monoclinic Ga4Al2P3Sb3 (Pm), Ga_{Sb}^0 defect (next to 1 Al and 3 Ga), 24-atom cell by SOGGA → calculated gap between filled and empty levels 0.000 eV
monoclinic Ba8Sr4O11N (C2) by B3LYP → calculated gap between filled and empty levels 2.558 eV, largest spin moment on one atom 0.833 μB
fischesserite Ag3AuSe2, Bi_{Se} defect, 1 in 8 by HSE06 → calculated gap between filled and empty levels 0.000 eV
rhombohedral Cd4Al15GeAs16S4 (R3m) by HSEsol → calculated gap between filled and empty levels 0.000 eV